First-principles data

DFT (PBEsol) gives a thin film exposing the (101) face of Pt<sub>4</sub>Ag (approx. thickness: 10 Å, orientation: {531} (parent cubic basis), substitution: Pd for outermost Pt) a work function of 4.87 eV. r2SCAN meta-GGA predicts that the (101) facet of YGa<sub>6</sub> [P4/nbm] (film thickness 11.6 Å) has a work function of 4.09 eV. HSE06 hybrid DFT predicts that a thin film exposing the (010) face of GdSi (thickness ≈ 8 Å, Zr substituted for the outermost Gd) has a work function of 4.12 eV. DFT (PBEsol) predicts that the (010) facet of ScPt<sub>2</sub>Si [Cmcm] (film thickness 9.8 Å) has a work function of 3.69 eV. MS0 predicts that the (010) facet of NbW<sub>2</sub>Mo [Immm] (film thickness 9.0 Å) has a work function of 4.57 eV. optPBE-vdW predicts that the (100) facet of Ti<sub>4</sub>CoCu<sub>3</sub> [I4mm] (film thickness 10.7 Å) has a work function of 4.37 eV. HSE06 hybrid DFT gives the (110) facet of CoNi<sub>5</sub>Cu<sub>4</sub> [P4/mmm] (film thickness 3.5 Å) (remark: doubtful: the cells may be in different spin or electronic states, so their differences needn't come from the stated change) a work function of 4.27 eV. vdW-DF3-opt2 gives a thin film exposing the (100) face of Co<sub>2</sub>N (film thickness ~8 Å) a work function of 4.78 eV. mBEEF gives the (110) surface of MgZrPdCu [F-43m] (13.6 Å film) a work function of 3.82 eV. vdW-DF-cx predicts that the (10-10) surface of Zr2CoGa3 [P63/mmc] (13.5 Å film) has a work function of 3.35 eV. DFT (PBEsol) predicts that the (001) facet of CoAg<sub>2</sub>Cu<sub>2</sub> [I4/mmm] (film thickness 9.0 Å) has a work function of 4.55 eV. BEEF-vdW predicts that the (110) facet of In<sub>3</sub>Se<sub>2</sub>S<sub>2</sub> [C2/m] (film thickness 3.7 Å) has a work function of 5.52 eV. rev-vdW-DF2 predicts that a thin film exposing the (110) face of HfTi<sub>2</sub>Se (thickness: approx. 10 Å, indexing: ordered cell) has a work function of 3.58 eV. HSE06 hybrid DFT gives the (110) facet of Mg<sub>2</sub>Rh<sub>3</sub>In [P4/mmm] (film thickness 6.6 Å) (remark: doubtful) a work function of 4.31 eV. DFT (PBEsol) gives the (100) facet of VZnGa<sub>2</sub> [I-4m2] (film thickness 7.3 Å) (remark: doubtful: the cells may be in different spin or electronic states, so their differences needn't come from the stated change) a work function of 4.39 eV. HSE06 hybrid DFT gives the (101) surface of CoCuSn4 [P4/mmm] (10.8 Å film) (remark: doubtful: the cells may be in different spin or electronic states, so their differences needn't come from the stated change) a work function of 4.41 eV. r2SCAN meta-GGA predicts that the (11-20) facet of Mo<sub>3</sub>RuCo<sub>2</sub>Si<sub>3</sub> [P3m1] (film thickness 5.9 Å) has a work function of 4.40 eV. DFT-LDA gives the (001) surface of YIr4Ga6 [I-42m] (13.8 Å film) a work function of 4.60 eV. r2SCAN meta-GGA predicts that the (11-20) facet of GdPtP [P-6m2] (film thickness 6.2 Å) has a work function of 3.94 eV. r2SCAN meta-GGA gives the (100) facet of V<sub>3</sub>Ru<sub>5</sub> [Pbam] (film thickness 7.8 Å) a work function of 4.20 eV. DFT (PBEsol) predicts that the (100) facet of NiBi<sub>4</sub> [P4/nbm] (film thickness 6.5 Å) has a work function of 3.94 eV. r2SCAN meta-GGA predicts that the (100) facet of Pd<sub>5</sub>Sn [C2/m] (film thickness 4.1 Å) has a work function of 4.57 eV. r2SCAN meta-GGA predicts that the (110) facet of Ca<sub>4</sub>Mg [I4/m] (film thickness 6.8 Å) has a work function of 2.93 eV. HISS gives the (100) facet of Sr<sub>2</sub>MgIn<sub>2</sub> [P4/mbm] (film thickness 11.9 Å) a work function of 2.57 eV.